Computed values

Formula  System  Theory  Remark  Result
gas-phase dissociation SiH(OMe)⁻ → SiH + OCH3⁻  -  ωB97M-V//ωB97X-D3(BJ)  not checked against measurements  dissociation energy at 0 K 3.47 eV
layered hexagonal (held flat) GaN with Zn on 8.33% of the cation sites and Hf on 8.33% of the cation sites  stress-free, one quasi-random Ga40Zn4Hf4N48 cell  HSE06 on r²SCAN+rVV10 geometries  this method missed its lab check  calculated VBM–CBM gap (counting any defect levels) 2.51 eV
[1-100] symmetric tilt grain boundary with boundary plane (11-27) in hcp Zr  -  PBEsol + Landauer transport  the same calculation in r2SCAN missed its lab check; may depend on the cell's size  specific resistance 3.18 fΩ m²; average reflection probability R 66.6 %; ballistic Landauer conductance per unit area 0.2095 ×10¹⁵ S/m²
reactant complex of the gas-phase reaction Hf(MeCp)2(CH3)2 + Si(O)(OSiH3)2 → Hf(OSi(CH3)(OSiH3)2)(MeCp)2(CH3)  singlet; second reactant: a molecular model of a silanone, which is an Si=O; surface modeled: silica  ωB97X-D3(BJ)  -  molar entropy at 298 K and 1 bar referenced to the isolated reactants -211.2 J/(mol K); net Hirshfeld charge on the first reactant moiety 0.55 e
Ru_Al at the Σ3 (112)[1-10] STGB in CsCl-type RuAl  one antisite per 0.87 nm² of boundary area  PBEsol  not checked against measurements  segregation energy at the free surface minus that at the interface per antisite atom (both negative if bound), for the most stable site on either fracture surface 0.72 eV
hexagonal ZnO (P63mc) with Sn substituting for 2.78% of the Zn atoms (1.2×10²¹ cm⁻³)  non-SOC calculation, ordered array of neutral impurities, host at its undoped r2SCAN lattice constants  TASK on r²SCAN geometries  not checked against measurements; one dopant per cell can't show mixed charge states  no. of free carriers per dopant (host conduction or valence band) 0.00
a free-standing (111) film of 4 cation layers cut from brookite (Pbca) TiO2  indexed on a 9.2 × 5.4 × 5.1 Å cell, bare  one-shot HSE06 on r²SCAN+rVV10 orbitals and geometries  this method missed its lab check; the k-mesh can miss a band edge  IP (bulk VBM, average of both sides) 8.25 eV
orthorhombic Hf0.5Zr0.5O2 capacitor with TiN(111) electrodes  O atom (bonded to 3 Ti at 2.18 to 2.25 Å and 2 Zr at 2.26 to 2.27 Å; 1.3 Å outside the electrode's outer plane that the polarization points towards) in a stack  r²SCAN ΔSCF  atoms' shifts narrowly missed their lab check; one small model of the interface; the stack's own moments are left out; the oxide's binding energies are probably too high  O 1s binding energy relative to the Fermi level, calibrated to one measured line 531.45 eV
Ge  substitutional O dopant, off-site O (O_i-vacancy-like), q = -1, spin moment 1 μ_B per defect, n_def = 1×10²⁰ cm⁻³, carrier scattering not included  PBEsol (partly with r²SCAN force constants) + T-matrix and Boltzmann transport  the same calculation in r2SCAN missed its lab check on dopants that give free carriers; leaves out scattering by the defect's spin or reorientation; from a small supercell, whose images affect the defect strongly; the host's gap nearly or wholly closes in this functional; rough, as an atom is too loosely held to be harmonic; the force constants are rough; sensitive to a small gap between the defect's levels  average phonon-defect relaxation rate 1/τ at 0.5 THz, mass mismatch only 0.0083 ns⁻¹; average phonon-defect relaxation rate 1/τ at 1 THz, mass mismatch only 0.14 ns⁻¹; average phonon-defect relaxation rate 1/τ at 1.5 THz, mass mismatch only 0.93 ns⁻¹; average phonon-defect relaxation rate 1/τ at 2 THz, mass mismatch only 5.5 ns⁻¹; average phonon-defect relaxation rate 1/τ at 3 THz, mass mismatch only 28 ns⁻¹; average phonon-defect relaxation rate 1/τ at 4 THz, mass mismatch only 7.0 ns⁻¹
SiO2 on relaxed Si0.75Ge0.25(001)  model's 2 Ge atoms bonded to two Si, one Ge and one H in the Si0.75Ge0.25 in a stack  PBEsol on HSE06 geometries  atoms' shifts narrowly missed their lab check; one small model of the interface; the alloy is an ordered stand-in  average initial-state binding-energy shift ΔE_B of the Ge 2p level from its mean in the interior of the Si0.75Ge0.25 -0.16 eV; lower end of the range of initial-state Ge 2p binding energy shifts from the average line inside the Si0.75Ge0.25 -0.31 eV; top of the range of initial-state Ge 2p core-level shifts referenced to the average line inside the Si0.75Ge0.25 -0.02 eV
baddeleyite-type HfO2  Ag interstitial defect, total spin moment of 1 μB in the 0 charge state and 0 μB in the -1 charge state  DD-r²SCAN  one charge is never the lowest (negative U); the host also self-traps holes; such values missed their lab check  vertical luminescence energy for valence-band hole capture, initial defect charge -1 3.64 eV; vertical optical transition energy for hole ionization at q = 0 6.23 eV
aqueous speciation reaction [Zr(OH)4(H2O)2] + CH2O2 = [Zr(CHO2)(OH)3(H2O)2] + H2O  ligand, in any protonation state: formate  PBE0-D3(BJ)/SMD//B3LYP-D4 with no outer waters  not checked against measurements, and ωB97M-V/SMD's mean absolute error on binding constants is 8.1 log units  logarithm of the equilibrium constant (log_10 K) at 25 °C 6.6
interstitial O in non-crystalline In-Ga oxide of metal ratio In:Ga = 1:1  site relaxing to a peroxide at q = 0, d(O–Ga) = 2.00 Å and d(O–In) = 2.16 Å on the first O, d(O–In) = 2.22, 2.34, 2.53 Å on the second  DD-PBE0  a learned potential made the glass; not checked against measurements, and a related check on crystals missed; a single hole may be bound too weakly; one site in one model  acceptor level (0/-1) below E_c 0.92 eV; double acceptor level (-1/-2) below E_c 1.76 eV; acceptor ionization energy (0/-1) 2.79 eV; double acceptor level (-1/-2) above E_v 1.95 eV
pristine Cu(111)  reaction Hf(NMe2)4 → C8H23HfN4* + H* (by C-H scission; Hf(NMe2)4 = tetrakis(dimethylamido)hafnium) at a full inhibitor layer of hexafluoroacetylacetone (enol) (bound by Hhfac → C5HO2F6* + ½ H2; 2.7 per nm²), less one molecule per cell,, 1.48 nm² supercell  r²SCAN+rVV10  an unconfirmed saddle; the inhibitors move aside, over an unknown barrier  Bader partial charge on the reacting C atom in the transition-state structure 0.56 e; Bader partial charge on the reacting H atom in the transition-state structure -0.21 e
Ru(0001)-(2×2) with 0.25 ML of O in hcp sites  surface Ru atom (bonded to 9 Ru, and to I and Hf of the adsorbate; 1.1 Å below the adsorbate-free surface's top heavy atom; one of 2 alike) beside intact adsorbed HfI4, 0.99 nm⁻² coverage  r²SCAN+rVV10  partly dissociated, with a bond stretched by over 18%; a bond of the surface opens  shortest Ru-Ru bond distance 2.60 Å; upper end of the Ru–Ru bond-length range 2.82 Å; Ru(surface)-I(adsorbate) bond distance 2.81 Å; Ru(surface)-Hf(adsorbate) bond distance 3.08 Å
Al(N(CH3)2)3F* → Al(N(CH3)2)2F* + N(CH3)2* on the Al/Ir-terminated IrAl(110) surface  -  harmonic transition-state theory on RPBE//rev-vdW-DF2  -  log₁₀ of the forward rate constant k_f (s⁻¹) at 200 °C 10.8; log₁₀ of the forward rate constant k_f (s⁻¹) at 300 °C 11.2; log₁₀ of the forward rate constant k_f (s⁻¹) at 400 °C 11.5; log10 of the site-normalized backward rate constant in s⁻¹ at unit coverages, 300 °C 2.7